Calculated properties

Task: estimate the rev-vdW-DF2//r2SCAN+rVV10 result for the etch step Cl2(g) → Cl (on a further Si) + Cl (on a further Si), with the surface's Si-Si parted (the first reaction of Cl2 near the C-Si back bond of (*Si)2CCl2; once the site has reacted with 1 Cl2; C in place of the reacting Si atom) on Cl-Si(100) surface (2×1, 1 Cl on each dimer atom) (A_cell = 1.18 nm²) (remark: r2SCAN+rVV10 missed its lab check on barriers; another bond may react more easily; includes the strain of a crowded layer).
Answer: barrier height ΔE‡ above the adsorbed pre-reaction complex 0.56 eV, E_TS (relative to separated reactants) 0.34 eV, reverse barrier height 1.90 eV and overall activation barrier ΔE‡ (largest uphill difference between any state and a subsequent one) 0.56 eV

Q: What does RPBE on rescaled r2SCAN geometries give for cleavage along a (111) plane decorated with H interstitials in Ir (space group Fm-3m) (hydrogen sheet concentration 3.91/nm², equivalent to 1 in every 4 primitive planar cells, neutral supercell, split at an interlayer distance of 2.22 Å) (remark: not checked against measurements)?
A: The ideal work of separation to form two relaxed surfaces is 3.23 J/m2.

Q: What does HSE06 + Boltzmann transport with a constant relaxation time give for Mo3Cu2Se4 (space group P-1) (relaxed using the r2SCAN functional, a the shortest axis and c the longest) (remark: the same calculation in r2SCAN missed its lab check on Hall coefficients for a constant mean free path; the mean Hall coefficient's sign depends on the scattering that is assumed; so anisotropic that a polycrystal's value can lie far from the mean)?
A: The low-field ordinary Hall constant at 295 K, averaged over field directions (positive if hole-like) is -16.5 ×10⁻¹⁰ m³/C.

Q: What does r2SCAN+rVV10 give for a freestanding anatase (I41/amd) TiO2 (100) slab with 8 cation layers (cell: 2×1, cell area: 72 Å², HF uptake: 7 per face per cell) (remark: not checked against measurements)?
A: The Δd_1,2/d_bulk (cation layers counted from the surface, average of both surfaces) is 1.7 %, the Δd_2,3/d_bulk (cation layers counted from the surface, average of both surfaces) is -1.4 %, the Δd_3,4/d_bulk (cation layers counted from the surface, average of both surfaces) is 1.5 % and the Δd_4,5/d_bulk (cation layers counted from the surface, average of both surfaces) is -1.3 %.

Task: estimate the LAK on r2SCAN geometries result for substitutional Ge_(1−x)B_x (Fd-3m, x = 3.12%, [B] = 1.4×10²¹ cm⁻³) (periodic charge-neutral doping, pristine r2SCAN lattice constants, SOC not included, using the L-valley conduction band edge) (remark: not checked against measurements).
Answer: VBM position above E_F in the charged, jellium-compensated undoped cell with the same hole count 0.484 eV

Q: What does PBE0-D3(BJ)//ωB97X-D3(BJ) give for the dissociation of gaseous Ga(SiH3)3 into Ga(SiH3)2 and SiH3 (remark: not checked against measurements)?
A: The ΔE_diss(0 K) is 2.76 eV.

Q: What does r2SCAN+rVV10 with PBEsol's Born charges and ε∞ give for a rutile-type TiO2–ZrO2 superlattice with (001) interfaces (3 and 1 cation planes in turn, stress-free, space group Imma, the ideal rutile cell's axes a ≤ b, single domain at 0 K and fixed strain) (remark: this method missed its lab check; undoped rutile TiO2 comes out much too soft)?
A: The mean static relative permittivity is 133, the static permittivity ε_⊥ perpendicular to the layers is 265, the static κ along the a axis is 66.2, the b-axis static dielectric constant is 66.2 and the total (ionic + electronic) dielectric constant in the c direction is 265.

Q: What does optB86b-vdW on r2SCAN geometries give for Ta4N3 (space group I4/mmm) (chemically ordered alloy)?
A: The formation energy from the elements is -1.09 eV atom⁻¹.

Q: What does B2GP-PLYP-D3(BJ)//ωB97X-D3(BJ) give for the reaction RuF3(OH)(g) + e⁻ → RuF3⁻(g) + OH(g) (remark: not checked against measurements; a ground state's spin is unsure)?
A: The thermochemical reaction threshold ΔE(0 K) is -0.27 eV.

Task: estimate the B2GP-PLYP-D3(BJ)//ωB97X-D3(BJ) result for O⁺ fragment ion production via e⁻ + SbOBr2 → SbBr2 + O⁺ + 2e⁻ in the gas phase (remark: not checked against measurements).
Answer: thermochemical reaction threshold ΔE(0 K) 16.44 eV

Q: What does PBE0-D3(BJ)//ωB97X-D3(BJ) give for the gas-phase dissociative electron attachment e⁻ + Mg(iPr-amd)2 → Mg(iPr-amd)⁻ + iPr-amd (iPr-amd: N,N'-diisopropylacetamidinato) (remark: not checked against measurements)?
A: The thermochemical reaction threshold ΔE(0 K) is 3.97 eV.

Q: What does RPBE//rev-vdW-DF2 give for the (211) TiAl3 surface (space group I4/mmm) (outer planes as cut: Al/Al/Ti/Al at depths of 0.0/0.4/0.8/1.3 Å, axes: 3.8 × 3.8 × 8.6 Å) (remark: not checked against measurements; the surface reconstructs far from this termination)?
A: The E_surf (at mid-range chemical potentials) is 1.74 J/m2.

Task: estimate the PBEsol on r2SCAN geometries result for vacancy-mediated migration of Si in MoN (space group Pnma) (on the Mo site, paired with a V_Mo, axes b < c < a) (remark: not checked against measurements; the perfect host can distort, which makes this less sure; a structure wasn't relaxed in its final electronic state; activation energies built on it missed their lab check).
Answer: activation energy for migration in the [010] direction 3.37 eV, upper-bound activation energy for migration in three dimensions 3.68 eV and highest transition-state energy among the impurity hops, referenced to the ground-state impurity–vacancy complex 3.37 eV

Q: What does ωB97M-V/SMD//B3LYP-D4 with no outer waters give for the aqueous [Ag(C2H4NO2)(H2O)3] complex (distorted seesaw, singlet, ligand bound by 1 amine N; ligand, in any protonation state: glycinate)?
A: The IAO charge on Ag is 0.70 e, the intrinsic atomic orbital charge on the glycinate ligand is -0.73 e, the average net charge per water ligand from IAO population analysis is 0.01 e and the highest IAO charge on any H atom is 0.432 e.

Task: estimate the HSE06 on r2SCAN geometries result for an In atom (bonded to 5 O; 3.68 Å from the defect) at interstitial H (charge -1; as H on metal; nearest metals Zn at 1.7 Å, In at 2.1 Å, Ga at 2.2 Å, In at 3.2 Å and In at 3.7 Å) in amorphous indium gallium zinc oxide with an atomic ratio of In:Ga:Zn = 4:1:1 (remark: such values missed their lab check, which had only other elements; a learned potential made the glass; usually not the lowest form at this charge; includes a lasting rearrangement of the glass).
Answer: QCC C_Q for In-115 -153 MHz

Task: estimate the r²SCAN result for interstitial H next to interstitial O in InGaZnO4 (space group P2/m) (Ga and Zn ordered in rows, charge +1, C1 symmetry, local vibrational mode: the highest of 4, mainly a stretch of O-H).
Answer: proportion of the vibrational mode's kinetic energy localised on the hydrogen of the defect 0.94 and fraction of the mode's kinetic energy on one O atom 0.99 Å from the defect H atom 0.06

Task: estimate the PBEsol ΔSCF on r2SCAN+rVV10 geometries result for a surface Ni atom (bonded to 6 Al and 4 Ni, and to Si of the adsorbate; 0.1 Å below the adsorbate-free surface's top heavy atom) beside reacted SiH(NMe2)3 (split into C6H18N3Si (on Al and Ni) and H (on Ni)) on clean NiAl(110) slab (at a coverage of 1.08/nm²) (remark: its lab check passed, but had no case like this; other products may be lower).
Answer: Ni 2p3/2 binding energy (referenced to the Fermi level, calibrated to one measured line) 853.31 eV and Ni 2p3/2 chemical shift referenced to the substrate's own Ni 2p3/2 line 0.44 eV

Task: estimate the r2SCAN+rVV10//PBE0-D3(BJ) result for the gas-phase reaction CH3CHNH → CH3CHN + H.
Answer: reaction enthalpy at 298 K 356.8 kJ mol⁻¹

Q: What does LAK on r2SCAN geometries give for β-Ga2O3 (C2/m) with Ta on 2.5% of the Ga sites (9.5×10²⁰ cm⁻³) (periodic array of neutral dopants, site beside 6 O, at the undoped r2SCAN lattice, no spin-orbit coupling) (remark: not checked against measurements)?
A: The Fermi level relative to the conduction band minimum in the rigid-band model of the undoped host with the same number of electrons is 1.024 eV and the DOS at the Fermi level in the rigid-band approximation (undoped host, same electron density) is 1.7e+21 per eV per cm³.

Q: What does harmonic transition-state theory on r2SCAN+rVV10//rev-vdW-DF2 give for decomposition of adsorbed CH2OH to adsorbed CH2 and adsorbed OH on Al/Co-terminated CoAl(110) (remark: the same calculation in rev-vdW-DF2 missed its lab check on barriers; the slab's lower magnetic state isn't used)?
A: The log10(k_1/s⁻¹), forward step, T = 200 °C is 12.1, the log10(k_1/s⁻¹), forward step, T = 300 °C is 12.3, the log10(k_1/s⁻¹), forward step, T = 400 °C is 12.5 and the log10 of the reverse rate constant in s⁻¹ at 300 °C, per site at unit coverages is 0.5.

Q: What does rev-vdW-DF2 give for the elementary step CHCHCHC(CH)CHC* + * → CCHCHC(CH)CHC* + H* on Rh(111) (remark: not checked against measurements)?
A: The reaction energy with each species adsorbed separately is -0.14 eV.

Task: estimate the r2SCAN+rVV10 on rescaled rev-vdW-DF2 geometries result for an interstitial B atom beneath the C54-TiSi2(111) surface with Si termination (axes a < b < c, 1.5 B atoms/nm², most stable site 2.15 to 4.3 Å deep) (remark: the same calculation in rev-vdW-DF2 missed its lab check on pure metals; the clean surface is partly reconstructed).
Answer: absorption energy of B relative to BH3(g) − 3/2 H2(g) (negative = exothermic) -0.15 eV and E_rel with respect to B_ads 0.46 eV

Q: What does HSE give for Be-Sn co-doped wurtzite GaN with 16.7% Be and 16.7% Sn on the cation sites (σ = 0, single SQS configuration, Ga32Be8Sn8N48) (remark: not checked against measurements)?
A: The κ_⊥ (static, perpendicular to c, fixed strain) is 10.32 and the ε_33^S (static) is 11.52.

Q: What does r2SCAN+rVV10 give for wurtzite GaN containing 8.33 at.% yttrium relative to total cations (biaxially strained (+1%) (0001) film, single Ga44Y4N48 SQS, coherent polarization reversal through the layered hexagonal phase) (remark: this method missed its lab check; real films switch at far lower fields)?
A: The intrinsic coercive field from the maximum slope of the switching path, forward is 37.9 MV/cm and the intrinsic coercive field from the maximum slope of the switching path, backward is 37.8 MV/cm.